We ran r²SCAN+rVV10 on Ti2AsF (P21/m) (remark: the magnetic order is undecided) and found that its net magnetic moment is 0.04 μB per atom. We ran DFT (r2SCAN) on Sr8ScAl3Ru4O24 (Pm-3m) and found that its net magnetic moment is 0.00 μB per atom. We ran DFT (r2SCAN) on CaIn2 (Fd-3m) and found that its net magnetic moment is 0.00 μB per atom. We ran r²SCAN+rVV10 on Sn4As2Se (C2/m) and found that its net magnetic moment is 0.00 μB per atom. We ran DFT (r2SCAN) on ScVGe (I4/mmm) and found that its net magnetic moment is 0.00 μB per atom. When Mn7OF18 (P-1) is calculated with r²SCAN+U+rVV10, the net magnetic moment is 0.00 μB per atom. We ran DFT (r2SCAN) on PmScSiO5 (P4/nmm) (remark: 4f moments left out) and found that its net magnetic moment is 0.00 μB per atom. When CuAuGeSe3 (P-4) is calculated with r²SCAN+rVV10, the net magnetic moment is 0.00 μB per atom. When Ni2OsO4 (I41/amd) is calculated with r²SCAN+U, the net magnetic moment is 0.00 μB per atom. When BaYCuO3 (P2/c) is calculated with DFT (r2SCAN), the net magnetic moment is 0.00 μB per atom. We ran DFT (r2SCAN) on InGeSi (I41md) and found that its net magnetic moment is 0.00 μB per atom. We ran DFT (r2SCAN) on Mn2N3 (Cmc21) (remark: the magnetic order is undecided) and found that its net magnetic moment is 0.00 μB per atom. When Ti2SeS2 (C2/m) is calculated with HSE06+D3 (remark: the magnetic order is undecided), the net magnetic moment is 0.01 μB per atom. We ran r²SCAN+rVV10 on Cs3Sb2Br9 (P-3m1) and found that its net magnetic moment is 0.00 μB per atom. When Cu2Co3O4 (P2) is calculated with r²SCAN+U, the net magnetic moment is 0.00 μB per atom. When Ni3SnO5 (Cm) is calculated with r²SCAN+U+rVV10, the net magnetic moment is 0.00 μB per atom. When TiVFe6 (R-3m) is calculated with DFT (r2SCAN), the net magnetic moment is 1.37 μB per atom. When MgHgO2 (R-3m) is calculated with r²SCAN+rVV10, the net magnetic moment is 0.00 μB per atom. We ran DFT-PBEsol on HfNbMn4 (P63mc) (remark: the magnetic order is undecided) and found that its net magnetic moment is 0.23 μB per atom. When FeNiP (P-62m) is calculated with DFT (r2SCAN), the net magnetic moment is 0.00 μB per atom. When AlHf3N5 (R-3m) is calculated with DFT (r2SCAN), the net magnetic moment is 0.00 μB per atom. When Mn4Fe3Sb3 (Amm2) is calculated with r²SCAN+rVV10 (remark: the magnetic order is undecided), the net magnetic moment is 0.60 μB per atom. When LiCoBr2F (C2/m) is calculated with r²SCAN+U (remark: the magnetic order is undecided), the net magnetic moment is 0.07 μB per atom. We ran DFT (r2SCAN) on ScTiPt2 (I4/mmm) and found that its net magnetic moment is 0.00 μB per atom.